Calculated properties

optB88-vdW run on SnBiSe (No. 156), neutral Bi monovacancy (VBi) (next to 3 Bi and 3 Se), supercell size: 24 atoms, reference: pure elements (remark: doubtful: it includes the strain energy of another functional's geometry) finished: E_form = 1.20 eV
DFT-PBEsol run on Ti3GaCN (No. 164), neutral Ti monovacancy (VTi) (next to 3 N), supercell size: 48 atoms, reference: pure elements finished: E_form = 3.37 eV
SG4 run on AuCuIn2Sn4 (No. 156), neutral In on the Au site (InAu), supercell size: 32 atoms, reference: pure elements (remark: doubtful: it includes the strain energy of another functional's geometry) finished: E_form = 0.55 eV
MACE-MPA-0 (machine-learned potential) run on SrSnHf2O6 (R3), neutral O vacancy (next to 2 Hf and 1 Sn), 30-atom cell, from the pure elements finished: E_form = 5.23 eV
DFT-PBEsol run on YNiP (No. 194), neutral interstitial C (C_i), supercell size: 36 atoms, reference: pure elements finished: E_form = 1.84 eV
DFT-r2SCAN run on Y8GaGe3Te4 (R-3m), neutral Te-on-Y antisite (next to 3 Ge and 3 Te), 32-atom cell, from the pure elements finished: E_form = 2.84 eV
vdW-DF-cx run on PtPdNi4 (No. 216), neutral interstitial H (H_i), supercell size: 24 atoms, reference: pure elements (remark: doubtful: it includes the strain energy of another functional's geometry) finished: E_form = 0.06 eV
r2SCAN+SOC run on In6N5As (No. 157), neutral As on the In site (AsIn) (site 1 of 3), supercell size: 36 atoms, reference: pure elements (remark: doubtful) finished: E_form = 2.68 eV